Simulation summary

GGA-PBEsol run on YGa2Al3N6 in P3m1 finished: energy of formation = -1.10 eV/atom
GGA-PBE run on NaCa2Sb3O10 in P4/mmm, #123 finished: energy of formation = -1.70 eV/atom
PET-MAD-S 1.6 (machine-learned potential) run on Ca2PCl in P3m1 finished: energy of formation = -1.89 eV/atom
GGA-PBEsol run on CdTiCo6C2 in P4/mmm finished: energy of formation = -0.15 eV/atom
GGA-PBEsol run on HfNiSi2 in P4/mmm, #123 finished: energy of formation = -0.52 eV/atom
rev-vdW-DF2 run on Sc2Ge2Se5 in P-3m1 finished: energy of formation = -1.05 eV/atom
PET-OMat-S (machine-learned potential) run on SnWS4 in P3m1, #156 (remark: doubtful: it includes the strain energy of another functional's geometry) finished: energy of formation = -0.34 eV/atom
GGA-PBE run on NbCu in R-3m (remark: doubtful: it includes the strain energy of another functional's geometry) finished: energy of formation = 0.26 eV/atom
GGA-PBE run on PbGe9 in R3m, #160 (remark: doubtful: it includes the strain energy of another functional's geometry) finished: energy of formation = 0.11 eV/atom
GGA-PBE run on LaAlO3 in I4/mcm, #140 finished: energy of formation = -3.27 eV/atom; vs experimental value: LaAlO3 (perovskite, R-3c): formation enthalpy -1801.6 kJ/mol (298 K)
LDA run on Ni9Al3C in P4/mmm, #123 (remark: doubtful: it includes the strain energy of another functional's geometry) finished: energy of formation = -0.38 eV/atom
rev-vdW-DF2 run on Ge2SbGaSe5 in P3m1, #156 finished: energy of formation = -0.30 eV/atom
MACE-MPA-0 (machine-learned potential) run on Gd2CuS4 in I4/mmm, #139 finished: energy of formation = -1.35 eV/atom
r²SCAN run on HfZr3S8 in Pm, #6 (remark: doubtful: it includes the strain energy of another functional's geometry) finished: energy of formation = -1.76 eV/atom
LDA run on PbRu2SnO6 in P4/mmm, #123 (remark: doubtful: the cell isn't fully relaxed) finished: energy of formation = -1.29 eV/atom
PET-MAD-S 1.6+D3(BJ) (machine-learned potential) run on Al4GaN5 in R3m, #160 finished: energy of formation = -1.49 eV/atom
GGA-PBEsol run on MgZn5S6 in Pmm2 finished: energy of formation = -0.91 eV/atom
PBE+D3(BJ) run on Re2Mo2SSe7 in P3m1 finished: energy of formation = -0.42 eV/atom
PET-OMat-S (machine-learned potential) run on GaY4N5 in R3m, #160 finished: energy of formation = -1.24 eV/atom
PBE+D3(BJ) run on Ga4Te2SeS in P3m1, #156 finished: energy of formation = -0.44 eV/atom
r2SCAN+D3(BJ) run on Ga2NP in P-6m2, #187 finished: energy of formation = 0.32 eV/atom
rev-vdW-DF2 run on InAuB2C2 in P-3m1, #164 finished: energy of formation = 0.41 eV/atom
PBE+D3(BJ) run on CuAlO2 in P4/mmm, #123 finished: energy of formation = -1.33 eV/atom
GGA-PBE run on BaSrRu2O6 in Amm2, #38 finished: energy of formation = -1.70 eV/atom
GGA-PBE run on MgZn3O4 in Pm finished: energy of formation = -1.72 eV/atom
GGA-PBEsol run on MoTi2Cr2N5 in R3m, #160 (remark: doubtful: it includes the strain energy of another functional's geometry) finished: energy of formation = -1.28 eV/atom
LDA run on Pt3SSe5 in P3m1, #156 (remark: doubtful: it includes the strain energy of another functional's geometry) finished: energy of formation = -0.41 eV/atom
GGA-PBE run on CoAu3Cu2Sn6 in P-3m1, #164 (remark: doubtful: it includes the strain energy of another functional's geometry) finished: energy of formation = -0.08 eV/atom
GGA-PBE run on Be3CuO4 in Amm2, #38 finished: energy of formation = -2.03 eV/atom
GGA-PBE run on cubic perovskite BiGaO3 (remark: doubtful: it includes the strain energy of another functional's geometry) finished: energy of formation = -1.27 eV/atom
r2SCAN+D3(BJ) run on In5P2AsN2 in Cm (remark: doubtful: it includes the strain energy of another functional's geometry) finished: energy of formation = -0.16 eV/atom
MACE-MPA-0 (machine-learned potential) run on Ga5AlP2As4 in R3, #146 finished: energy of formation = -0.40 eV/atom